With PBEsol on r²SCAN+rVV10 geometries, we obtain for La impurity replacing Hf at the 180° DW on (010) in the polar o-phase (Pca2_1) of HfO2 (tetragonal pattern conserved, polar layers in registry, ε_biax = +1% perpendicular to the polar axis, q = -1, defect at (0, 0, 0) in fractional coordinates of the non-polar parent cell, 53 Å² of wall per defect, O remains in its cation tetrahedron during motion) (remark: not checked against measurements) a barrier for the same area of wall without the defect of 0.288 eV.